DFT results

In-Ga-Zn oxide (amorphous, 3:1:1 metal atomic ratio), O atom (neighbours Ga at 1.91 Å (which has 5 O), In at 2.07 Å (5 O), In at 2.15 Å (6 O)), defect-free quenched configuration #5, spectral broadening 1 eV, measured ZnO peak used as the energy calibration standard by r²SCAN with half a core hole (remark: such values missed their lab check; a learned potential made the glass) => onset of the O K-edge absorption (where the cross-section reaches 0.25 Mb) 531.26 eV, centroid of the O K-edge absorption (over 528 to 548 eV) 538.66 eV, peak energy of the O K-edge absorption (1st of 4 peaks) 533.0 eV, peak energy of the O K-edge absorption (2nd of 4 peaks) 536.9 eV, peak energy of the O K-edge absorption (3rd of 4 peaks) 539.3 eV, peak energy of the O K-edge absorption (4th of 4 peaks) 542.8 eV
In-Ga-Zn oxide (amorphous, 1:3:2 metal atomic ratio), O atom (neighbours Ga at 1.92 Å (which has 4 O), Ga at 1.97 Å (4 O), In at 2.18 Å (5 O); 2.51 Å from the defect) at an O vacancy (charge +2; the missing O was bonded to 1 In and 2 Ga; nearest metals Ga at 2.3 Å, In at 2.3 Å, Ga at 2.8 Å, Ga at 3.2 Å and Ga at 3.2 Å), broadened by 1 eV, energy scale aligned to the experimental peak of ZnO by r²SCAN with half a core hole (remark: such values missed their lab check; a learned potential made the glass) => onset of the O K-edge absorption (where the cross-section reaches 0.25 Mb) 531.52 eV, centroid of the O K-edge absorption (over 528 to 548 eV) 538.77 eV, peak energy of the O K-edge absorption (1st of 5 peaks) 533.2 eV, peak energy of the O K-edge absorption (2nd of 5 peaks) 535.0 eV, peak energy of the O K-edge absorption (3rd of 5 peaks) 536.7 eV, peak energy of the O K-edge absorption (4th of 5 peaks) 540.0 eV
amorphous Ga-Zn oxide (Ga:Zn = 1:5), O atom (neighbours Ga at 1.81 Å (which has 4 O), Zn at 1.90 Å (4 O), Zn at 1.92 Å (4 O)), defect-free, quenched sample 6, 1 eV broadening, energy scale calibrated to ZnO's measured peak by r²SCAN with half a core hole (remark: such values missed their lab check; a learned potential made the glass) => onset of the O K-edge absorption (where the cross-section reaches 0.25 Mb) 532.48 eV, centroid of the O K-edge absorption (over 528 to 548 eV) 539.12 eV, peak energy of the O K-edge absorption (1st of 2 peaks) 537.5 eV, peak energy of the O K-edge absorption (2nd of 2 peaks) 544.8 eV
In-Ga-Zn oxide (amorphous, 1:1:2 metal atomic ratio), O atom (neighbours Ga at 1.82 Å (which has 4 O), Zn at 1.90 Å (4 O), In at 2.10 Å (6 O)), defect-free quenched configuration #7, spectral broadening 1 eV, measured ZnO peak used as the energy calibration standard by LAK with a full core hole on r²SCAN geometries (remark: such values missed their lab check; a learned potential made the glass) => onset of the O K-edge absorption (where the cross-section reaches 0.25 Mb) 531.98 eV, centroid of the O K-edge absorption (over 528 to 548 eV) 538.50 eV, peak energy of the O K-edge absorption (1st of 2 peaks) 534.2 eV, peak energy of the O K-edge absorption (2nd of 2 peaks) 539.6 eV
amorphous InGaZnO4 (cooled at 270 K/ps), O atom (of a hydroxyl; neighbours In at 2.15 Å (which has 5 O), Zn at 2.30 Å (5 O), In at 2.42 Å (5 O); H at 0.974 Å; 0.97 Å from the defect) at interstitial H (charge +1; as a hydroxyl; nearest metals Zn at 2.6 Å, In at 2.6 Å, In at 2.7 Å, Zn at 2.9 Å and Ga at 3.2 Å), 1 eV broadening, energy scale calibrated to ZnO's measured peak by LAK with a full core hole on r²SCAN geometries (remark: such values missed their lab check; a learned potential made the glass; includes a lasting rearrangement of the glass) => onset of the O K-edge absorption (where the cross-section reaches 0.25 Mb) 532.99 eV, centroid of the O K-edge absorption (over 528 to 548 eV) 539.04 eV, peak energy of the O K-edge absorption (1st of 2 peaks) 536.3 eV, peak energy of the O K-edge absorption (2nd of 2 peaks) 539.2 eV
amorphous In-Zn oxide (In:Zn = 2:1), O atom (neighbours Zn at 1.93 Å (which has 4 O), Zn at 2.07 Å (3 O), In at 2.16 Å (6 O), In at 2.41 Å (6 O); 3.54 Å from the defect) at an O vacancy (charge 0; the missing O was bonded to 1 In and 2 Zn; nearest metals Zn at 1.7 Å, In at 1.8 Å, Zn at 2.4 Å, In at 3.5 Å and In at 3.5 Å), 1 eV broadening, energy scale calibrated to ZnO's measured peak by LAK with a full core hole on r²SCAN geometries (remark: such values missed their lab check; a learned potential made the glass; includes a lasting rearrangement of the glass) => onset of the O K-edge absorption (where the cross-section reaches 0.25 Mb) 531.41 eV, centroid of the O K-edge absorption (over 528 to 548 eV) 538.38 eV, peak energy of the O K-edge absorption (1st of 5 peaks) 533.2 eV, peak energy of the O K-edge absorption (2nd of 5 peaks) 538.0 eV, peak energy of the O K-edge absorption (3rd of 5 peaks) 539.6 eV, peak energy of the O K-edge absorption (4th of 5 peaks) 541.7 eV
amorphous In-Ga oxide (In:Ga = 1:2), O atom (of a hydroxyl; neighbours Ga at 1.87 Å (which has 4 O), In at 2.17 Å (6 O); H at 1.016 Å; 1.02 Å from the defect) at interstitial H (charge +1; as a hydroxyl; nearest metals Ga at 2.3 Å, In at 2.5 Å, Ga at 2.7 Å, Ga at 2.8 Å and In at 3.1 Å), 1 eV broadening, energy scale calibrated to ZnO's measured peak by LAK with a full core hole on r²SCAN geometries (remark: such values missed their lab check; a learned potential made the glass) => onset of the O K-edge absorption (where the cross-section reaches 0.25 Mb) 533.73 eV, centroid of the O K-edge absorption (over 528 to 548 eV) 539.52 eV, peak energy of the O K-edge absorption (1st of 2 peaks) 535.2 eV, peak energy of the O K-edge absorption (2nd of 2 peaks) 539.6 eV
indium gallium oxide (amorphous, 1 In per 1 Ga), O atom (of a hydroxyl; neighbours In at 2.18 Å (which has 5 O), In at 2.18 Å (6 O), In at 2.39 Å (6 O); H at 0.976 Å; 0.98 Å from the defect) at interstitial H (charge +1; as a hydroxyl; nearest metals In at 2.5 Å, In at 2.6 Å, In at 2.7 Å, Ga at 2.8 Å and Ga at 2.8 Å), broadened by 1 eV, energy scale aligned to the experimental peak of ZnO by LAK with a full core hole on r²SCAN geometries (remark: such values missed their lab check; a learned potential made the glass; includes a lasting rearrangement of the glass) => onset of the O K-edge absorption (where the cross-section reaches 0.25 Mb) 533.70 eV, centroid of the O K-edge absorption (over 528 to 548 eV) 539.23 eV, peak energy of the O K-edge absorption (1st of 2 peaks) 535.8 eV, peak energy of the O K-edge absorption (2nd of 2 peaks) 539.5 eV
indium zinc oxide (amorphous, 1 In per 2 Zn), O atom (neighbours Zn at 1.88 Å (which has 3 O), Zn at 1.99 Å (4 O), Zn at 2.14 Å (4 O), In at 2.20 Å (6 O); 3.05 Å from the defect) at an O vacancy (charge +2; the missing O was bonded to 4 Zn; nearest metals Zn at 2.0 Å, Zn at 2.1 Å, Zn at 2.3 Å, Zn at 2.5 Å and Zn at 3.5 Å), broadened by 1 eV, energy scale aligned to the experimental peak of ZnO by r²SCAN with a full core hole (remark: such values missed their lab check; a learned potential made the glass; includes a lasting rearrangement of the glass) => onset of the O K-edge absorption (where the cross-section reaches 0.25 Mb) 531.52 eV, centroid of the O K-edge absorption (over 528 to 548 eV) 538.39 eV, peak energy of the O K-edge absorption (1st of 2 peaks) 534.7 eV, peak energy of the O K-edge absorption (2nd of 2 peaks) 538.8 eV
amorphous In-Ga-Zn oxide (In:Ga:Zn = 5:1:6), O atom (of a hydroxyl; neighbours In at 2.24 Å (which has 6 O), In at 2.28 Å (6 O), In at 2.34 Å (6 O); H at 0.996 Å; 1.0 Å from the defect) at interstitial H (charge +1; as a hydroxyl; nearest metals Zn at 2.4 Å, In at 2.5 Å, In at 2.6 Å, In at 2.7 Å and In at 3.0 Å), 1 eV broadening, energy scale calibrated to ZnO's measured peak by LAK with a full core hole on r²SCAN geometries (remark: such values missed their lab check; a learned potential made the glass; the structure isn't a minimum in HSE06) => onset of the O K-edge absorption (where the cross-section reaches 0.25 Mb) 533.43 eV, centroid of the O K-edge absorption (over 528 to 548 eV) 539.30 eV, peak energy of the O K-edge absorption (1st of 2 peaks) 535.2 eV, peak energy of the O K-edge absorption (2nd of 2 peaks) 539.1 eV
In-Ga-Zn oxide (amorphous, 10:1:1 metal atomic ratio), O atom (neighbours In at 2.15 Å (which has 5 O), In at 2.15 Å (5 O), In at 2.16 Å (5 O), In at 2.26 Å (6 O)), defect-free quenched configuration #5, spectral broadening 1 eV, measured ZnO peak used as the energy calibration standard by r²SCAN with half a core hole (remark: such values missed their lab check; a learned potential made the glass) => onset of the O K-edge absorption (where the cross-section reaches 0.25 Mb) 531.65 eV, centroid of the O K-edge absorption (over 528 to 548 eV) 538.42 eV, peak energy of the O K-edge absorption (1st of 3 peaks) 533.8 eV, peak energy of the O K-edge absorption (2nd of 3 peaks) 536.5 eV, peak energy of the O K-edge absorption (3rd of 3 peaks) 538.6 eV
In-Ga-Zn oxide (amorphous, 1:2:1 metal atomic ratio), O atom (neighbours Ga at 1.85 Å (which has 4 O), Ga at 1.92 Å (5 O), In at 2.06 Å (4 O)), defect-free quenched configuration #6, spectral broadening 1 eV, measured ZnO peak used as the energy calibration standard by r²SCAN with half a core hole (remark: such values missed their lab check; a learned potential made the glass) => onset of the O K-edge absorption (where the cross-section reaches 0.25 Mb) 532.54 eV, centroid of the O K-edge absorption (over 528 to 548 eV) 539.17 eV, peak energy of the O K-edge absorption (1st of 4 peaks) 534.8 eV, peak energy of the O K-edge absorption (2nd of 4 peaks) 537.3 eV, peak energy of the O K-edge absorption (3rd of 4 peaks) 540.6 eV, peak energy of the O K-edge absorption (4th of 4 peaks) 545.0 eV
In-Ga-Zn oxide (amorphous, 2:3:1 metal atomic ratio), O atom (neighbours In at 2.08 Å (which has 6 O), In at 2.13 Å (5 O), In at 2.14 Å (6 O)), defect-free quenched configuration #1, spectral broadening 1 eV, measured ZnO peak used as the energy calibration standard by r²SCAN with half a core hole (remark: such values missed their lab check; a learned potential made the glass) => onset of the O K-edge absorption (where the cross-section reaches 0.25 Mb) 530.94 eV, centroid of the O K-edge absorption (over 528 to 548 eV) 538.34 eV, peak energy of the O K-edge absorption (1st of 3 peaks) 532.7 eV, peak energy of the O K-edge absorption (2nd of 3 peaks) 535.9 eV, peak energy of the O K-edge absorption (3rd of 3 peaks) 538.2 eV
indium gallium oxide (amorphous, 2 In per 1 Ga), O atom (neighbours In at 2.08 Å (which has 5 O), In at 2.18 Å (6 O), In at 2.18 Å (6 O), In at 2.25 Å (6 O)), defect-free quenched configuration #4, spectral broadening 1 eV, measured ZnO peak used as the energy calibration standard by r²SCAN with half a core hole (remark: such values missed their lab check; a learned potential made the glass) => onset of the O K-edge absorption (where the cross-section reaches 0.25 Mb) 532.07 eV, centroid of the O K-edge absorption (over 528 to 548 eV) 538.11 eV, peak energy of the O K-edge absorption (1st of 2 peaks) 534.2 eV, peak energy of the O K-edge absorption (2nd of 2 peaks) 537.4 eV
gallium zinc oxide (amorphous, 5 Ga per 1 Zn), O atom (neighbours Ga at 1.82 Å (which has 4 O), Ga at 1.91 Å (4 O), Ga at 2.06 Å (6 O); 2.67 Å from the defect) at an O vacancy (charge 0; the missing O was bonded to 3 Ga; nearest metals Ga at 1.6 Å, Ga at 1.6 Å, Ga at 2.3 Å, Ga at 3.3 Å and Ga at 3.7 Å), broadened by 1 eV, energy scale aligned to the experimental peak of ZnO by LAK with a full core hole on r²SCAN geometries (remark: such values missed their lab check; a learned potential made the glass) => onset of the O K-edge absorption (where the cross-section reaches 0.25 Mb) 532.29 eV, centroid of the O K-edge absorption (over 528 to 548 eV) 538.63 eV, peak energy of the O K-edge absorption (1st of 2 peaks) 536.1 eV, peak energy of the O K-edge absorption (2nd of 2 peaks) 541.6 eV
indium gallium oxide (amorphous, 1 In per 5 Ga), O atom (neighbours Ga at 1.84 Å (which has 4 O), Ga at 1.93 Å (6 O), Ga at 1.93 Å (5 O); 3.26 Å from the defect) at an O vacancy (charge 0; the missing O was bonded to 1 In and 3 Ga; nearest metals Ga at 1.3 Å, In at 2.2 Å, Ga at 2.4 Å, Ga at 3.0 Å and In at 3.5 Å), broadened by 1 eV, energy scale aligned to the experimental peak of ZnO by LAK with a full core hole on r²SCAN geometries (remark: such values missed their lab check; a learned potential made the glass) => onset of the O K-edge absorption (where the cross-section reaches 0.25 Mb) 532.57 eV, centroid of the O K-edge absorption (over 528 to 548 eV) 538.96 eV, peak energy of the O K-edge absorption (1st of 3 peaks) 534.9 eV, peak energy of the O K-edge absorption (2nd of 3 peaks) 536.6 eV, peak energy of the O K-edge absorption (3rd of 3 peaks) 542.3 eV
In-Ga-Zn oxide (amorphous, 2:1:3 metal atomic ratio), O atom (neighbours Zn at 1.95 Å (which has 4 O), Zn at 1.96 Å (4 O), Ga at 1.98 Å (5 O), Zn at 2.09 Å (5 O)), defect-free quenched configuration #7, spectral broadening 1 eV, measured ZnO peak used as the energy calibration standard by LAK with a full core hole on r²SCAN geometries (remark: such values missed their lab check; a learned potential made the glass) => onset of the O K-edge absorption (where the cross-section reaches 0.25 Mb) 531.71 eV, centroid of the O K-edge absorption (over 528 to 548 eV) 538.75 eV, peak energy of the O K-edge absorption (1st of 6 peaks) 533.2 eV, peak energy of the O K-edge absorption (2nd of 6 peaks) 536.4 eV, peak energy of the O K-edge absorption (3rd of 6 peaks) 538.5 eV, peak energy of the O K-edge absorption (4th of 6 peaks) 540.5 eV